Crystal & Theory & Remark & Reaction energy with each species adsorbed separately [eV] \\
\hline
the reaction CH3C(C)CH2* + O* → CH3C(C)CH* + OH* on Mo(110) & rev-vdW-DF2 & not checked against measurements & 0.60 \\